DFT results

orthorhombic hafnium oxide HfO2 (space group Pbca, No. 61), oxygen-site phosphorus (PO) (4-fold site), 1 in 32 / r2SCAN+D3(BJ) / total magnetization of the cell 1 μB / maximum atom-resolved spin moment 0.339 μB
orthorhombic zirconium oxide ZrO2 (space group Pnma, No. 62), oxygen-site nitrogen (NO) (3-fold site), 12.5% N / DFT-PBEsol / total magnetization of the cell 1 μB
rhombohedral ordered Ga0.5Al0.5P (space group R3m, No. 160), neutral aluminum antisite on the phosphorus site (AlP) (next to 1 Al and 3 Ga), 28-atom cell / DFT-PBE (remark: doubtful: the moment doesn't fit the electron count, so bands are partly filled on this k-mesh) / total magnetization of the cell 1.839 μB / maximum atom-resolved spin moment 0.131 μB
tetragonal ordered Sn0.5Ge0.5O2 (space group I-4m2, No. 119), tin-site bismuth (BiSn), 1 in 5 / DFT-PBEsol (remark: doubtful: the moment doesn't fit the electron count, so bands are partly filled on this k-mesh) / total magnetization of the cell 0.545 μB / maximum atom-resolved spin moment 0.112 μB
AsI3, arsenic-site cadmium (CdAs) in a sheet, 1 in 8 / DFT-r2SCAN (remark: doubtful: the moment doesn't fit the electron count, so bands are partly filled on this k-mesh) / total magnetization of the cell 0.890 μB / maximum atom-resolved spin moment 0.031 μB
trigonal ordered WS0.25Se1.75 (space group P3m1, No. 156), tungsten-site indium (InW) (site 1 of 4), 1 in 12 / DFT-HSE06 (remark: doubtful) / total magnetization of the cell 0.007 μB / maximum atom-resolved spin moment 0.020 μB
epsilon-FeSi (space group P213), Mn substituting for Fe, 12.5% Mn / mBJ / total magnetization of the cell 8.983 μB / maximum atom-resolved spin moment 2.359 μB
monoclinic TiSiC2 (space group Cm, No. 8), silicon-site antimony (SbSi) (site 4 of 5), 10% Sb / DFT-r2SCAN / total magnetization of the cell 1 μB / maximum atom-resolved spin moment 0.128 μB
orthorhombic GeS2 (space group Ibam, No. 72), germanium-site indium (InGe), under -2.4% of biaxial strain in the (001) plane, 1 in 12 / optB88-vdW (remark: doubtful) / total magnetization of the cell 0.495 μB / maximum atom-resolved spin moment 0.051 μB
monoclinic Li2Mo6P3Cl3 (space group Pm, No. 6), neutral chlorine antisite on the molybdenum site (ClMo) (site 2 of 6), 28-atom cell / DFT-PBEsol (remark: doubtful) / total magnetization of the cell 0.003 μB / maximum atom-resolved spin moment 0.000 μB
monoclinic ordered AlP0.375As0.625 (space group Pm, No. 6), neutral aluminum antisite on the arsenic site (AlAs) (site 3 of 5), 32-atom cell / DFT-PBEsol (remark: doubtful) / total magnetization of the cell 0.111 μB / maximum atom-resolved spin moment 0.010 μB
cubic AlN (space group F-43m, No. 216), aluminum-site iron (FeAl), 1 in 27 / LDA+U / total magnetization of the cell 5 μB / maximum atom-resolved spin moment 3.976 μB
Ga4Al4P7As (space group P3m1), neutral P vacancy (site 3 of 7), 48-atom cell / PBEsol+D3(BJ) (remark: doubtful) / total magnetization of the cell 0.250 μB / maximum atom-resolved spin moment 0.047 μB
rhombohedral In3AlP2As2 (space group R3m, No. 160), phosphorus-site germanium (GeP) (next to 1 Al and 3 In), 12.5% Ge / DFT-PBE (remark: doubtful: the moment doesn't fit the electron count, so bands are partly filled on this k-mesh) / total magnetization of the cell 0.555 μB / maximum atom-resolved spin moment 0.068 μB
diamond (C), neutral hydrogen in an interstitial position (H_i), 32-atom cell / PBE+D3(BJ) / total magnetization of the cell 1 μB / maximum atom-resolved spin moment 0.285 μB
rhombohedral YInAlGaO6 (space group R3, No. 146), indium-site tin (SnIn), 1 in 4 / AM05+U (remark: doubtful) / total magnetization of the cell 0.924 μB